Calculated properties

PBE+D3(BJ) predicts that a sheet of Ga2SeS (No. 156) (1 layer) has a cleavage energy of 0.30 J m⁻².
revPBE predicts that As(Se) (next to 3 Bi) in a sheet of Bi3SbSe3Te3 (1 in 6) has a work function of 5.29 eV.
revTPSS predicts that the (10-10) surface plane of CsCdBr3 (cesium cadmium bromide) (No. 194) (13.2 Å film) has an ionization potential of 5.84 eV.
PBEsol predicts that PbCdTe2(11-20) surface (No. 166) (4.4 Å film) has a surface energy γ of 0.20 J m⁻².
PBEsol gives Al(P)[0] in AlPO4 (aluminum phosphate) (No. 82) (under -1.5% of biaxial strain in the (001) plane, 48-atom cell) a mean outward displacement of first-shell atoms from the defect site of 0.174 Å and a max. displacement of host atoms of 0.293 Å.
PW91 gives a neutral Si interstitial in Ge5Si3 (R3m) (32-atom cell, Si-rich) (remark: doubtful: it includes the strain energy of another functional's geometry) a ΔEf of 3.71 eV.
PBEsol gives RhCo(11-20) surface (No. 187) (7.9 Å film) a work function of 4.51 eV.
r²SCAN+SOC predicts that Hg2SeTe(11-20) surface (No. 156) (8.9 Å film) (remark: doubtful: it includes the strain energy of another functional's geometry) has a surface energy γ of 0.10 J m⁻².